hydroxylated α-cristobalite SiO2(101) (single silanols, 4.9 OH/nm²), band of the wag of OH2 bonded to La (mixed with the rock of OH2 bonded to La; one mode per cell) at the reacting site before the step La-O-H* + HfCl4 → La-O-HfCl3* + HCl (earlier: LaCp3 binds at O-H and loses Cp as CpH, then H2O replaces the grafted group's Cp with OH, releasing CpH (twice)), in-plane cell area of 1.6 nm²
functional: rev-vdW-DF2
remark: not checked against measurements; other bonds also changed, which the equation doesn't show; less sure, as it couples to atoms that were held
IIR per cell (E ⊥ surface): 8.8 km/mol

otherwise hydrogen-terminated Si(110) surface, band of the umbrella of CH3 bonded to Ga (2 modes per cell) at the reacting site after the step Ga(CH3)3(g) → Ga(CH3)2* + CH3* (at two bonded surface atoms (bare Si and bare Si)), in-plane cell area of 1.3 nm²
functional: r2SCAN+rVV10
remark: not checked against measurements; the product may have lower forms
IIR per cell (E ⊥ surface): 2.1 km/mol

hydroxylated m-HfO2(-111) (2.3 terminal OH and 2.3 μ-OH per nm²), band of the skeletal bend at Hf bonded to six O (mixed with the In-O stretch of O bonded to two Hf and In; symmetric Hf-O stretch of O bonded to two Hf and In; one mode per cell) at the reacting site after the step O-H* + InMe3 → O-InMe2* + CH4, in-plane cell area of 1.3 nm²
functional: rev-vdW-DF2
remark: not checked against measurements; the product may have lower forms
IIR per cell (E ⊥ surface): 130 km/mol